| formula | system | method | remark | result |
|---|---|---|---|---|
| clean (0001) facet of Ru | reaction HfCl4 → HfCl3* + Cl* at a full inhibitor layer of butanethiol (bound by BuSH → C4H9S* + ½ H2; 5.7 per nm²), 1.57 nm² cell | optB88-vdW//r2SCAN+rVV10 | not checked against measurements; the inhibitors move aside, over an unknown barrier | reaction energy (from the separated reactants to the adsorbed products) 1.08 eV |
| the reaction Al(C2H5)(EtCp)* → Al(C2H5)* + (EtCp)* on Al-terminated RuAl(100) | - | r2SCAN+rVV10//rev-vdW-DF2 | this method puts whole depositions too far uphill | reaction energy (each species adsorbed separately) 0.50 eV |
| β-Si₃N₄(0001) surface with 6.0 NH₂ and 6.0 NH groups per nm² | etch step (*N)2(*NH)Si(NH2) + HF(g) + HF(g) → (*N)2(*NH)SiF + HF(g) + NH3(g) (HF replacing NH2, with a second HF as the proton's relay), 1.50 nm² cell | HSE06-D3(BJ)//r2SCAN+rVV10 | not checked against measurements | reaction energy (from the separated reactants to the separated products) -0.89 eV; reaction energy (from the separated reactants to the adsorbed products, before desorption) -1.63 eV; desorption energy of both gaseous products 0.74 eV |
| decomposition of surface-bound SiCl to Cl* and Si* on Si-terminated Mo₃Si (110) | - | rev-vdW-DF2 | not checked against measurements | reaction energy (each species adsorbed separately) -0.14 eV |
| MoO₂Br₂* dissociation to MoOBr₂* + O* over the hexagonal MoSi₂(101̄1) surface with Si termination | - | r2SCAN+rVV10//rev-vdW-DF2 | this method puts whole depositions too far uphill | reaction energy (each species adsorbed separately) -0.44 eV |
| a-SiO₂ slab with 4.1 surface OH per nm² | reaction O-H* + Hf(MeCp)2Me(OMe) → O-Hf(MeCp)2(OMe)* + CH4 (Hf(MeCp)2Me(OMe) = methoxo(methyl)bis(methylcyclopentadienyl)hafnium) at a full inhibitor layer of trimethoxy(propyl)silane (bound by Si(nPr)(OMe)3 + H* → SiC5H13O2* + CH4O; 2.8 per nm²), less one molecule per cell,, 1.45 nm² cell | r2SCAN+rVV10 | not checked against measurements; a spectator ligand has slipped on or left its metal; one patch of a glass that a learned potential made; the slab has a lower form | reaction energy (from the separated reactants to the adsorbed products) -1.55 eV |
| Pt(CH₃)(CO)* decomposition to Pt(CH₃)* + CO* on an Si-terminated PtSi(011) slab with axes labelled so that b < a < c | - | optB88-vdW//rev-vdW-DF2 | this method puts whole depositions too far uphill; a pose with a barely broken bond is lower | reaction energy (each species adsorbed separately) 0.71 eV |
| amorphous InGaZnO4 with 6.9 OH per nm² | reaction O-H* + O-GaMe2* → (O)2GaMe* + CH4 (later ligand exchange; following O-H* + GaMe3 → O-GaMe2* + CH4; the grafted Ga is bonded to two O of the surface), 1.16 nm² cell | RPBE//r2SCAN+rVV10 | not checked against measurements; one patch of a glass that a learned potential made | reaction energy (to the separated products, at the best site found) -0.24 eV |
| non-crystalline SiBCN with 8 atom % H (represented by Si₂₈B₂₄N₅₄C₈H₁₀) | reaction Si-C + HF → Si-F + H-C of one molecule with one Si-C bond, at one 1.96 Å bond picked as typical, with the attacked Si bonded to 3 N and 1 C, and the leaving C to 1 B and 3 Si at angles of 80°, 108° and 134° to the bond | rev-vdW-DF2 on r2SCAN+rVV10 geometries | the same calculation in r2SCAN+rVV10 missed its lab check on reaction energies; the glass is a bond-switching model; other bonds change too; this glass's gap and easiest reactions may be those of defects; the molecule splits at another bond first | reaction energy (from the free gas and the empty glass, negative if favourable) -0.50 eV |
| I loss from SiI₂OC(CH₃)(CHC(CH₃)(O))* to give SiIOC(CH₃)(CHC(CH₃)(O))* + I* on RhSi(011) (MnP-type, Si-terminated, axis convention b < a < c) | - | RPBE//rev-vdW-DF2 | not checked against measurements | reaction energy (each species adsorbed separately) -0.60 eV |
| step from cyclo[C(CH₂CH₃)CHCH(O)CHCHCH]* and O* (initial state) to cyclo[C(CHCH₃)CHCH(O)CHCHCH]* and OH* (final state) on the Mo(111) facet | - | optB88-vdW//rev-vdW-DF2 | not checked against measurements | reaction energy (each species adsorbed separately) 0.14 eV |
| reaction Mo(HN(CH3)2)(N(CH3)2)(NH2)* → Mo(N(CH3)2)(NH2)* + HN(CH3)2* on Mo/N-terminated β-Mo2N(001) | - | RPBE//rev-vdW-DF2 | this method puts whole depositions too far uphill | reaction energy (each species adsorbed separately) -0.06 eV |